Crystal	Space group	Case	Theory	Remark	Result
alpha-Al₂O₃	R-3c, no. 167	calcium dopant on an aluminum site (CaAl), charge +1, spin 1, about C1 symmetry, nucleus: Al with 6 O at 1.85 to 1.97 Å, 1.87 Å from the atom with the most spin	PBEsol on HSE06 geometries	-	quadrupole coupling eQVzz/h of ²⁷Al 1.28 MHz; net spin on the atom (in its Voronoi cell) -0.003 electrons
gaseous Mo(CH3)Cp2Cl	-	-	ωB97X-D3(BJ)	-	dipole moment 5.47 D
cyclo[CCHCHCHCH] adsorbate on the Al/Cu-terminated (001) surface of CuAl in its η2 phase (axis setting b < c < a)	-	-	r²SCAN+rVV10//rev-vdW-DF2	the same calculation in rev-vdW-DF2 missed its lab check	formation energy (against CH4(g) and H2(g)) 5.90 eV
reaction Rh(cod)(Cp)* → Rh(cod)* + (Cp)* on Rh(111) precovered with 1.3 (Cp) per nm²	-	1.57 nm² cell, cod: 1,5-cyclooctadiene	optB88-vdW//rev-vdW-DF2	the same calculation in rev-vdW-DF2 missed its lab check on clean surfaces' barriers; the path may rise further; only an estimate, as no saddle converged	activation barrier from the adsorbed reactant 0.57 eV